Calculated properties

Q: What does MN15 give for InGa$_3$Te$_3$S (P3m1) ((0001)-plane biaxial strain: -2%)?
A: The computed direct band gap is 2.844 eV.

Experiment gives Tl3AsSe3 (R3m) at ambient pressure a band gap of 1.3 eV.
Q: What does HSE03 give for Tl$_3$AsSe$_3$ (R3m) (at 0.5 gigapascals)?
A: The computed direct band gap is 1.109 eV.